- OH on CH₂CHCH₂-precovered Mo(321) (2.7 CH₂CHCH₂/nm²), 1.11 nm² surface supercell: rev-vdW-DF2 minimum bond length from adsorbed-species oxygen to surface molybdenum 2.12 Å, d(O–H) in the adsorbate 0.97 Å